Calculated properties

Calculations on Ni₂CuGa in P4/mmm with hybrid DFT (HSE06) (remark: without LO-TO splitting) yield a top optical phonon of 271 cm⁻¹.

With hybrid DFT (HSE06), we obtain for Zn₆STe₅ in P3m1 ((10-10) in-plane biaxial strain of +1.5%) a calculated smallest direct gap of 1.314 eV, an energy relative to the unstrained cell of 3.719 meV/atom and a mean in-plane stress, positive in tension of 1.383 GPa.

Calculations on Hf₅P₄ in I4/m with DFT (PBEsol) yield an energy of formation of -1.01 eV per atom.

Calculations on Au₂Al₂S₃Te in C2 with hybrid DFT (HSE06) (remark: doubtful: two programs disagree under PBEsol) yield a mean electron mass of 0.26 electron masses.

Calculations on Nb₃FeCu in Fmmm (-2.25% (001) biaxial strain, out-of-plane dimension fixed) with PET-MAD-S 1.6 (machine-learned potential) yield an energy relative to the unstrained cell of 18.33 meV/atom and a mean in-plane stress, positive in tension of -8.494 GPa.

With DFT (PBEsol), we obtain for hexagonal close-packed ruthenium (ε = +1.5% along [11-20], all other strain components zero) a density of states within about 0.2 eV of the Fermi level of 0.805 states/eV per atom, a mean Fermi velocity of 6.474 10⁵ m/s, an energy relative to the unstrained cell of 5.437 meV/atom and a uniaxial stress, positive in tension of 8.909 GPa.

Calculations on Ru₂Cu₇Al₃ in I-4m2 ((001) in-plane biaxial strain of +2%) with DFT (PBEsol) yield a net moment of 0.00 μB per atom.

With DFT (r2SCAN), we obtain for SrCa₃Co₂Ag₂N₂ in Fmmm a bulk modulus of 78 GPa.

With DFT (r2SCAN), we obtain for Sc₇Fe₂Te₂ in Imm2 a density of states within about 0.4 eV of the Fermi level of 0.689 states/eV per atom, a spin polarisation near the Fermi level of -3.12 % and a largest spin moment on one atom of 1.886 μB.

With DFT (r2SCAN), we obtain for Ba₂CuO₃ in Immm a longest distance from Cu to its first shell of neighbours of 2.059 Å.

Calculations on CuIn₂PSe₂ in I-4m2 with hybrid DFT (HSE06) yield a calculated band gap of 0.80 eV.

Calculations on Ba2RuFeO6 in Fm-3m with PET-OMat-S (machine-learned potential) (remark: without LO-TO splitting) yield a top optical phonon of 673 cm⁻¹.

Calculations on RuCo₂Ni₂Si₁₀ in R3m with vdW-DF-C09 (remark: doubtful: it includes the strain energy of another functional's geometry) yield an energy of formation of -0.42 eV per atom.

Calculations on GaAl₆NAs₆ in Cm with DFT (r2SCAN) yield a shortest distance from N to its first shell of neighbours of 1.922 Å and a longest distance from N to its first shell of neighbours of 2.172 Å.

With PET-OMat-S (machine-learned potential), we obtain for RbScTe₂ in R-3m an energy of formation of -1.24 eV per atom.

With DFT (PBEsol), we obtain for Hf₃IrPdIn₃ in P-6 ((11-20) in-plane biaxial strain of -1%) (remark: doubtful) an energy relative to the unstrained cell of 2.529 meV/atom.

Calculations on Ti₄InSiC₂ in P-6m2 with HSE12s yield a bulk modulus of 166 GPa.

Calculations on Ba₂Sc₂O₅ in P2₁/c with DFT (r2SCAN) yield a volume of 21.9 Å³ per atom.

Calculations on BaSrSbCl in R3m with SevenNet-0 (machine-learned potential) yield a volume of 38.5 Å³ per atom.

Calculations on C₂₂H₂₄S₂ in P-1 with GAM (remark: doubtful) yield a mean electron mass of 4.67 electron masses.

With DFT-LDA, we obtain for Au₂CoSn in P4/mmm a net moment of 0.34 μB per atom.

Calculations on MnPdNi4 in F-43m (spins parallel) with HISS yield a calculated band gap of 0.00 eV.

Calculations on Nb₈Re in I4/mmm with GFN1-xTB (tight binding) yield a lowest optical phonon at the zone centre (negative if imaginary) of 70.01 cm⁻¹.

Calculations on ZrMo₂S₈ in C2/m with DFT-LDA (remark: doubtful: it includes the strain energy of another functional's geometry) yield an energy of formation of -0.78 eV per atom.